HSE06 hybrid DFT predicts that a near-interface O interstitial at Al2O3 on GaN(0001) (2.2 Å into the GaN from interface 1, the Ga face, (0001), of GaN against Al2O3, bonded to 4 Ga at charge +2, bonded to 3 Ga at charge -2) (remark: one site in one model; includes a wider rearrangement of the stack; the defect moves or rebonds away from this site; its depth differs with its charge; this method missed its lab check) has a U_eff = E(q+1) + E(q−1) − 2E(q) at q = +1 of 0.91 eV and a U_eff = E(q+1) + E(q−1) − 2E(q) at q = 0 of 1.51 eV.

TASK predicts that gallium vacancy in the vicinity of the interface between a pseudomorphic Al0.25Ga0.75N layer and GaN(0001) (3.6 Å into the GaN from interface 1, the Ga face, (0001), of GaN against Al0.25Ga0.75N, at a site bonded to 4 N) (remark: one site in one model; a broken-symmetry spin state; the same calculation in HSE06 missed its lab check) has a U_eff = E(q+1) + E(q−1) − 2E(q) at q = 0 of 0.81 eV.

r2SCAN meta-GGA gives O_i near the SiO2/4H-SiC(1-100) interface (5.5 Å into the 4H-SiC from interface 2, bonded to 1 C + 1 Si at charge 0, bonded to 4 Si at charge -2) (remark: one site in one model; its depth differs with its charge; the same calculation in HSE06 missed its lab check) a U_eff = E(q+1) + E(q−1) − 2E(q) at q = -1 of -1.81 eV.

TASK gives Ge dangling-bond defect of the Ge_2O≡Ge type near the interface of SiO2 on Ge(001) (0.6 Å into the Ge from interface 1) (remark: one site in one model; the same calculation in HSE06 failed its lab check on Si and SiC) a U_eff = E(q+1) + E(q−1) − 2E(q) at q = 0 of 0.16 eV.

r2SCAN meta-GGA gives oxygen vacancy near the a-La2O3/a-HfO2 interface (4.1 Å into the amorphous HfO2 from interface 2, at a site bonded to 3 Hf) (remark: one site in one model; a nearby site is lower; a lower state of another sort isn't counted; a lower structure may be missing; the same calculation in HSE06 missed its lab check) a U_eff = E(q+1) + E(q−1) − 2E(q) at q = +1 of 0.32 eV.

HSE06 hybrid DFT gives interstitial-type H defect near the interface of an orthorhombic Hf0.5Zr0.5O2(100) layer on non-crystalline Al2O3 (3.6 Å into the amorphous Al2O3 from interface 1, bonded to 1 O at charge +1, bonded to 2 Al at charge -1) (remark: one site in one model; includes a wider rearrangement of the stack; this method missed its lab check) a U_eff = E(q+1) + E(q−1) − 2E(q) at q = 0 of -3.21 eV.

r2SCAN meta-GGA gives a germanium vacancy (V_Ge) near the interface of SiO2 with (001)-oriented Si0.5Ge0.5 biaxially strained to match silicon (3.7 Å into the Si0.5Ge0.5 from interface 1, at a site bonded to 1 Ge + 3 Si) (remark: one site in one model; the same calculation in HSE06 missed its lab check) a U_eff = E(q+1) + E(q−1) − 2E(q) at q = -1 of 0.20 eV.

TASK gives Zn on Hf's site near the interface of amorphous HfO2 on amorphous In3GaZn2O8 (0.1 Å into the amorphous In3GaZn2O8 from interface 1, at a site bonded to 6 O) (remark: one site in one model; involves a charge at which the stack's own anions bond to each other; the same calculation in HSE06 missed its lab check) a U_eff = E(q+1) + E(q−1) − 2E(q) at q = -1 of -0.45 eV.

r2SCAN meta-GGA predicts that interstitial oxygen in amorphous indium gallium zinc oxide (In:Ga:Zn = 1:3:6) (at a site where it rests at charge 0 as a peroxide ion, with O bonded to Ga at 1.94 Å, Ga at 1.97 Å, Zn at 2.35 Å, and O bonded to Zn at 2.06 Å, Zn at 2.32 Å, Zn at 2.49 Å) (remark: a learned potential made the glass; not checked against measurements, and a related check on crystals missed; a single hole may be bound too weakly; one site in one model; a lower form of another sort isn't counted; the holes would rather be in the valence band) has a defect correlation energy U_eff of -0.48 eV.

HSE06 hybrid DFT predicts that a Si vacancy near the interface of SiO2 on Si(111) (0.7 Å into the Si from interface 2, at a site bonded to 1 O + 3 Si) (remark: one site in one model; not converged with the cell's size; this method missed its lab check) has a U_eff = E(q+1) + E(q−1) − 2E(q) at q = 0 of 0.95 eV and a U_eff = E(q+1) + E(q−1) − 2E(q) at q = -1 of 0.46 eV.

TASK predicts that interstitial H near the interface of amorphous Al2O3 on ZnO(11-20) (2.3 Å into the ZnO from interface 1, bonded to 1 O at charge +1, bonded to 2 Zn at charge -1) (remark: one site in one model; the same calculation in HSE06 missed its lab check) has a U_eff = E(q+1) + E(q−1) − 2E(q) at q = 0 of -3.86 eV.

HSE06 hybrid DFT gives interstitial O near the interface of Al2O3 on Ge(001) (0.5 Å into the Ge from interface 2, the lower (001) face of Ge against Al2O3, bonded to 3 Ge at charge 0, bonded to 1 Al + 2 Ge at charge -2) (remark: one site in one model; includes a wider rearrangement of the stack; the defect moves or rebonds away from this site; not converged with the cell's size; its depth differs with its charge; this method missed its lab check) a U_eff = E(q+1) + E(q−1) − 2E(q) at q = -1 of -0.04 eV.

HSE06 hybrid DFT gives O interstitial in amorphous In2O3 (at a site where it rests at charge 0 as a peroxide ion, with O bonded to In at 2.21 Å, In at 2.42 Å, and O bonded to In at 2.25 Å, In at 2.32 Å, In at 2.56 Å) (remark: a learned potential made the glass; not checked against measurements, and a related check on crystals missed; a single hole may be bound too weakly; one site in one model) a defect correlation energy U_eff of -0.35 eV.

r2SCAN meta-GGA predicts that N-on-O substitution near the SiO2/polar Al0.25Ga0.75N interfaces (2.1 Å into the amorphous SiO2 from interface 2, the N face, (000-1), of Al0.25Ga0.75N against SiO2, at a site bonded to 1 Ga + 1 Si) (remark: one site in one model; the same calculation in HSE06 missed its lab check) has a U_eff = E(q+1) + E(q−1) − 2E(q) at q = +1 of 0.58 eV and a U_eff = E(q+1) + E(q−1) − 2E(q) at q = 0 of 0.89 eV.

r2SCAN meta-GGA gives V_O near an interface of HfO2/SiO2/Si(001) (0.4 Å into the amorphous SiO2 from interface 3, the second interface of SiO2 with HfO2, at a site bonded to 2 Hf + 1 Si) (remark: one site in one model; not converged with the cell's size; the same calculation in HSE06 missed its lab check) a U_eff = E(q+1) + E(q−1) − 2E(q) at q = +1 of -2.31 eV.

HISS gives H_i in the interfacial region of Al2O3 on Si(001) (0.2 Å into the amorphous Al2O3 from interface 1, the upper (001) face of Si against Al2O3, bonded to 1 O at charge +1, bonded to 1 Si at charge -1) (remark: one site in one model; includes a wider rearrangement of the stack; its rebonding leaves an atom further out short of a bond; not converged with the cell's size; its depth differs with its charge; the same calculation in HSE06 missed its lab check) a U_eff = E(q+1) + E(q−1) − 2E(q) at q = 0 of -0.39 eV.

TASK predicts that oxygen interstitial near the interface between monoclinic HfO2(001) and amorphous SiO2 (5.5 Å into the amorphous SiO2 from interface 1, bonded to 1 O at charge +2, bonded to 2 Si at charge -2) (remark: one site in one model; includes a wider rearrangement of the stack; the defect moves or rebonds away from this site; its depth differs with its charge; the same calculation in HSE06 missed its lab check) has a U_eff = E(q+1) + E(q−1) − 2E(q) at q = +1 of -2.17 eV and a U_eff = E(q+1) + E(q−1) − 2E(q) at q = 0 of 2.18 eV.

HSE06 hybrid DFT gives a near-interface interstitial H atom in the pseudomorphic In0.5Ga0.5As-on-InP(001) stack (3.1 Å into the In0.5Ga0.5As from interface 1, bonded to 1 As at charge +1, bonded to 1 Ga at charge -1) (remark: one site in one model; its depth differs with its charge; this method missed its lab check) a U_eff = E(q+1) + E(q−1) − 2E(q) at q = 0 of -0.63 eV.

r2SCAN meta-GGA predicts that an In vacancy near the interface of Al2O3 on As-terminated In0.5Ga0.5As(001) (2.3 Å into the In0.5Ga0.5As from interface 2, the lower As-terminated (001) face of In0.5Ga0.5As against Al2O3, at a site bonded to 4 As) (remark: one site in one model; the defect moves or rebonds away from this site; includes a wider rearrangement of the stack; the same calculation in HSE06 missed its lab check) has a U_eff = E(q+1) + E(q−1) − 2E(q) at q = -1 of -0.20 eV and a U_eff = E(q+1) + E(q−1) − 2E(q) at q = -2 of 0.48 eV.

HISS gives gallium interstitial near the heterointerface of an amorphous Al2O3 film on amorphous InGaZn4O7 (4.6 Å into the amorphous Al2O3 from interface 2, bonded to 4 O at charge +3, bonded to 1 O at charge +1) (remark: one site in one model; includes a wider rearrangement of the stack; the defect moves or rebonds away from this site; not converged with the cell's size; its depth differs with its charge; the same calculation in HSE06 missed its lab check) a U_eff = E(q+1) + E(q−1) − 2E(q) at q = +2 of -3.02 eV.

HSE06 hybrid DFT predicts that an O vacancy near the interface of orthorhombic HfO2(100) on amorphous Al2O3 (5.9 Å into the orthorhombic HfO2 from interface 1, at a site bonded to 3 Hf) (remark: one site in one model; this method missed its lab check) has a U_eff = E(q+1) + E(q−1) − 2E(q) at q = 0 of 1.16 eV and a U_eff = E(q+1) + E(q−1) − 2E(q) at q = -1 of -0.17 eV.

TASK gives Na interstitial near the SiO2/Si3N4 interface (4.4 Å into the amorphous Si3N4 from interface 2, bonded to 4 N at charge +1, bonded to 4 N at charge -1) (remark: one site in one model; the same calculation in HSE06 missed its lab check) a U_eff = E(q+1) + E(q−1) − 2E(q) at q = 0 of -1.55 eV.

r2SCAN meta-GGA predicts that interstitial oxygen in amorphous indium gallium zinc oxide (In:Ga:Zn = 2:1:2) (at a site where it rests at charge 0 as a peroxide ion, with O bonded to Ga at 1.88 Å, In at 2.24 Å, and O bonded to In at 2.19 Å, In at 2.24 Å) (remark: a learned potential made the glass; not checked against measurements, and a related check on crystals missed; a single hole may be bound too weakly; one site in one model; includes a lasting rearrangement of the glass; a lower form of another sort isn't counted) has a defect correlation energy U_eff of -0.51 eV.

TASK gives oxygen interstitial near the heterointerface of an amorphous Al2O3 film on amorphous SiO2 (4.7 Å into the amorphous Al2O3 from interface 1, bonded to 2 Al + 1 O at charge +1, bonded to 3 Al at charge -2) (remark: one site in one model; includes a wider rearrangement of the stack; not converged with the cell's size; its depth differs with its charge; the same calculation in HSE06 missed its lab check) a U_eff = E(q+1) + E(q−1) − 2E(q) at q = 0 of 1.98 eV.

HISS gives an As vacancy in the interfacial region of pseudomorphic In0.5Al0.5As on In0.5Ga0.5As(001) (8.1 Å into the In0.5Al0.5As from interface 2, at a site bonded to 2 Al + 2 In) (remark: one site in one model; the defect moves or rebonds away from this site; includes a wider rearrangement of the stack; not converged with the cell's size; the same calculation in HSE06 missed its lab check) a U_eff = E(q+1) + E(q−1) − 2E(q) at q = -2 of -0.19 eV.

HSE06 hybrid DFT predicts that a vacant Si site near the boundary between Si4O5N2 and a Si(001) substrate (7.7 Å into the Si from interface 1, at a site bonded to 4 Si) (remark: one site in one model; a broken-symmetry spin state; this method missed its lab check) has a U_eff = E(q+1) + E(q−1) − 2E(q) at q = -1 of 0.33 eV.

HSE06 hybrid DFT gives a germanium vacancy (V_Ge) near the interface of SiO2 with (110)-oriented Si0.75Ge0.25 biaxially strained to match silicon (6.8 Å into the Si0.75Ge0.25 from interface 1, at a site bonded to 1 Ge + 3 Si) (remark: one site in one model; a nearby site is lower; a lower state of another sort isn't counted; this method missed its lab check) a U_eff = E(q+1) + E(q−1) − 2E(q) at q = -1 of 0.03 eV.

TASK gives oxygen interstitial near the heterointerface of an amorphous Al2O3 film on amorphous InGa3Zn2O8 (5.8 Å into the amorphous InGa3Zn2O8 from interface 1, bonded to 1 O at charge +2, bonded to 1 Ga + 2 In + 1 Zn at charge -2) (remark: one site in one model; the defect moves or rebonds away from this site; its depth differs with its charge; the same calculation in HSE06 missed its lab check) a U_eff = E(q+1) + E(q−1) − 2E(q) at q = 0 of 0.54 eV and a U_eff = E(q+1) + E(q−1) − 2E(q) at q = -1 of -0.56 eV.

TASK predicts that a near-interface H interstitial at Al2SiO5 on GaN(0001) (3.9 Å into the GaN from interface 1, the Ga face, (0001), of GaN against Al2SiO5, bonded to 1 N at charge +1, bonded to 3 Ga at charge -1) (remark: one site in one model; the H stays a proton, with its electrons on the stack's own atoms; its depth differs with its charge; the same calculation in HSE06 missed its lab check) has a U_eff = E(q+1) + E(q−1) − 2E(q) at q = 0 of -1.66 eV.

TASK predicts that interstitial O near the interface of amorphous HfO2 on amorphous InGa3Zn2O8 (1.1 Å into the amorphous InGa3Zn2O8 from interface 1, bonded to 1 Hf + 1 O at charge +2, bonded to 1 Ga + 1 Hf + 1 In at charge -2) (remark: one site in one model; includes a wider rearrangement of the stack; not converged with the cell's size; the same calculation in HSE06 missed its lab check) has a U_eff = E(q+1) + E(q−1) − 2E(q) at q = 0 of -0.03 eV and a U_eff = E(q+1) + E(q−1) − 2E(q) at q = -1 of -0.27 eV.

HISS predicts that oxygen interstitial near the heterointerface of an amorphous Al2O3 film on amorphous In3GaZn2O8 (1.3 Å into the amorphous Al2O3 from interface 1, bonded to 2 O at charge +2, bonded to 3 Al at charge -2) (remark: one site in one model; includes a wider rearrangement of the stack; not converged with the cell's size; its depth differs with its charge; the same calculation in HSE06 missed its lab check) has a U_eff = E(q+1) + E(q−1) − 2E(q) at q = +1 of 1.74 eV.

r2SCAN meta-GGA predicts that a near-interface interstitial H atom in the pseudomorphic Al0.5Ga0.5N-on-GaN(0001) stack (2.6 Å into the Al0.5Ga0.5N from interface 2, the N face, (000-1), of GaN against Al0.5Ga0.5N, bonded to 1 Ga + 1 N at charge +1, bonded to 1 Al + 2 Ga at charge -1) (remark: one site in one model; the same calculation in HSE06 missed its lab check) has a U_eff = E(q+1) + E(q−1) − 2E(q) at q = 0 of -1.62 eV.